Calculated properties

Q: What does DFT-PBEsol give for a (112̄0)-oriented surface of ordered Ga₀.₂Al₀.₈As₀.₂Sb₀.₈ in R3m, rhombohedral (film thickness 4.3 Å)?
A: The CBM depth below vacuum is 3.8 eV.

Task: estimate the MACE-MPA-0 (machine-learned potential) result for a substitutional Pb impurity at the Al site in MnIr₃Al₂ in P4/mmm, tetragonal (1 in every 8 substituted).
Answer: energy of substitution 4.4 eV

Q: What does DFT-PBEsol give for H substituting for O (site 4 of 4) in NaFeSO4F in P-1 (1 in 16) (remark: doubtful: the cell isn't fully relaxed)?
A: The energy of substitution is 3.4 eV.

Task: estimate the hybrid DFT (HSE06) result for ordered CuSn₀.₇₅Si₀.₂₅P₂ in C2, monoclinic.
Answer: electronic density of states near the Fermi level (within about 0.4 eV) 0.375 states/eV per atom

Q: What does DFT (r2SCAN) give for a neutral B interstitial in Pd5HgAs in P4/mmm (28-atom cell, from the pure elements)?
A: The defect formation energy is 0.6 eV.

Task: estimate the DFT-PBEsol result for a (100)-oriented surface of ordered TiTa₀.₅Nb₀.₅N₂ in I4/mmm, tetragonal (film thickness 8.6 Å).
Answer: electronic density of states near the Fermi level (within about 0.2 eV) 0.485 states/eV per atom

Q: What does DFT-PBEsol give for Sc₂PdCu₂ in P4/mbm, tetragonal?
A: The mean atomic volume is 16 Å^3/atom.

Task: estimate the PET-OMat-S (machine-learned potential) result for Mg₂AgGaSe₄ in I4̄2m, tetragonal (remark: without LO-TO splitting).
Answer: highest Γ-point phonon frequency 270 1/cm

Q: What does optPBE-vdW give for a substitutional P impurity at the S site (site 7 of 7) in ordered SnPtS₃.₅Se₀.₅ in Pm, monoclinic (1 in every 14 substituted)?
A: The theoretical widest DOS gap near the Fermi level EF is 0.711 eV and the theoretical energy of the lowest unoccupied state relative to the highest occupied state is 0.000 eV.

Q: What does DFT (r2SCAN) give for a (112̄0)-oriented surface of NaAgCdSe₂ in P3m1, trigonal (film thickness 8.7 Å) (remark: doubtful: it includes the strain energy of another functional's geometry)?
A: The γ_surf is 0.4 J m⁻².

Task: estimate the BEEF-vdW result for SrRu₄Sb₁₂ in Im3̄, cubic.
Answer: electronic density of states near the Fermi level (within about 0.4 eV) 0.652 states/eV per atom

Task: estimate the DFT (r2SCAN) result for a neutral Pt vacancy (next to 12 Pt) in Pt3Cu in C2/m (36-atom cell).
Answer: mean outward NN displacement Δr around the defect -0.065 Å and maximum atomic displacement in the host lattice 0.077 Å